Simulation summary

With r²SCAN+rVV10, we obtain for Aea2 Si2CN4(100) on Pm-3m CsPbF3(100), fit 2 a work of separation of 1.07 J/m², a shortest distance across of 1.63 Å and an interface dipole of 2.36 eV.
With r²SCAN+rVV10, we obtain for I-42d ZnSiAs2(101) on P63cm GdInO3(11-20) a work of separation of 0.719 J/m², a shortest distance across of 1.92 Å and an interface dipole of 0.203 eV.